Calculated properties

Calculations on the reaction O-H* + Ru(tmm)(CO)3 → O-Ru(CO)3(tmm·H)* (Ru(tmm)(CO)3 = tricarbonyl(trimethylenemethane)ruthenium) on a-SiO2 with an OH site density of 4.1 sites/nm² (1.45 nm² supercell) with rev-vdW-DF2//r²SCAN+rVV10 (remark: r2SCAN+rVV10 missed its lab check on barriers; one patch of a glass that a learned potential made; the reference surface relaxed to a lower form; the slab has a lower form) yield an activation barrier (from the adsorbed state) of 0.96 eV and a transition-state energy (relative to the separated reactants) of 0.24 eV.